compound; theory; remark; refractive index at 633 nm
glassy Zn0.53Si0.2Sn0.15In0.12O1.41; r²SCAN with HSE06's shift; a learned potential made the glass; 1.911
amorphous Sn38Zn37In25 oxide; r²SCAN with HSE06's shift; a learned potential made the glass; 2.085